orthorhombic TiCu$_{6}$Be$_{6}$ (Immm, no. 71); DFT-r2SCAN; colour parameter L* 83; redness (a*) 0.00; CIELAB yellow-blue coordinate b* 9; C*$_{ab}$ 9
Ba8PtGa2 (C2/m); r²SCAN+rVV10; plasma energy ħω_p 1.37 eV; square root of the mean-square Fermi velocity 2.41 ×10⁵ m/s; bulk resistivity × electron mean free path 69.2 ×10⁻¹⁶ Ω m²; minimum unscreened plasma frequency 0.83 eV; largest principal value of ω$_{p}$ 1.92 eV; ρλ product along the best axis 39.7 ×10⁻¹⁶ Ω m²
τ-V$_{2}$Co$_{21}$B$_{6}$; DFT-r2SCAN; cell volume per atom 9.6 Å^3/atom
triclinic C$_{14}$H$_{12}$Co$_{3}$N$_{2}$O$_{12}$ (P-1, no. 2); r²SCAN+rVV10; bulk elastic modulus 43 GPa
monoclinic Pd$_{2}$RhSe$_{6}$ (C2/m, no. 12); r²SCAN+rVV10; intensity reflection coefficient at 450 nm 52 %; intensity reflection coefficient at 550 nm 53 %; intensity reflection coefficient at 633 nm 52 %; intensity reflection coefficient at 650 nm 52 %
trigonal SrCa$_{2}$P$_{2}$ (P-3m1, no. 164); r²SCAN+rVV10; effective mass of electrons in the (001) plane 0.78 m₀; effective electron mass in the c direction 0.88 m₀
orthorhombic Rb$_{3}$NaSe$_{2}$ (Ibam, no. 72); r²SCAN+rVV10; electron band mass 0.30 m₀
rhombohedral GdOF; DFT-r2SCAN; effective mass of holes in the a–b plane 2.1 m₀
CaPdCuP2 (I-4m2); DFT-r2SCAN (remark: metallic, and in good metals electrons carry most of the heat); electronic contribution to the thermal conductivity at room temperature (Wiedemann–Franz law) 44 W/(m·K); K/G 2.06; longitudinal sound velocity 5.71 km s⁻¹; shear-wave speed c$_{s}$ 3.10 km s⁻¹; Debye velocity 3.46 km s⁻¹; Θ$_{D}$ 409 K; κ$_{L}$,min 1.0 W/(m·K)
tetragonal UNi$_{2}$Si$_{2}$ (I4/mmm, no. 139); DFT-r2SCAN (remark: metallic, and in good metals electrons carry most of the heat); K/G 1.93; longitudinal sound velocity 5.21 km s⁻¹; shear-wave speed c$_{s}$ 2.88 km s⁻¹; Debye velocity 3.21 km s⁻¹; Θ$_{D}$ 389 K; κ$_{L}$,min 1.0 W/(m·K)
tetragonal MgTiRh (P4/nmm, no. 129); DFT-r2SCAN; real relative permittivity (n² − k²) at 633 nm -3.2; imaginary dielectric function ε$_{2}$(633 nm) 32
monoclinic C$_{16}$H$_{14}$K$_{2}$N$_{6}$O$_{5}$ (C2, no. 5); r²SCAN+rVV10 shifted to the HSE06 gap; index of refraction for b-polarized light (589 nm) 1.72; 589 nm refractive index for polarization 38° off the c-axis 1.76; principal refractive index at 589 nm (22° from a) 1.89
trigonal BaCoOsO$_{6}$ (P312, no. 149); r²SCAN+U; effective mass of electrons in the (001) plane 4.3 m₀; effective electron mass in the c direction 7.1 m₀
HfTiCu (P4/mmm); DFT-r2SCAN; theoretical band gap in the presence of spin-orbit coupling 0.00 eV
orthorhombic Sc$_{2}$SbS (Pnma, no. 62); DFT-r2SCAN; elastic stiffness C44 55.4 GPa; elastic stiffness C55 73.3 GPa; elastic stiffness C66 56.0 GPa
C15H10BrFO2S (P-1); r²SCAN+rVV10; theoretical E$_{gap}$ 2.76 eV